Computed values

* Na₅H₄F in C2/m, monoclinic, (1 0 0) facet, 9.7-Å-thick slab: HSE06 calculated electronic band gap 2.7 eV
* Ti₄Ag₄Cu₄AlGa₃ in P4̄3m, cubic: r²SCAN calculated electronic band gap 0.0 eV
* Ta5Cu in C2/m, (110) surface, 6.4 Å film: HSE06 calculated electronic band gap 0.0 eV
* RuIr₈ in I4/mmm, tetragonal, (1 1 0) facet, 22.9-Å-thick slab: HISS calculated electronic band gap 0.0 eV
* PtNi₅ in P3̄m1, trigonal, (101̄0) facet, 4.4-Å-thick slab: r²SCAN calculated electronic band gap 0.0 eV
* NbPt in Pmma, orthorhombic, (1 0 0) facet, 4.6-Å-thick slab: HSE06 calculated electronic band gap 0.0 eV [experimental value: bulk NbPt (phase not stated): band gap 0 eV (a metal, no gap)]
* YbNi₂P₂ in Fmmm, orthorhombic: HSE06 calculated electronic band gap 0.0 eV
* FeSbSe in P21/c: mBJ calculated electronic band gap 0.8 eV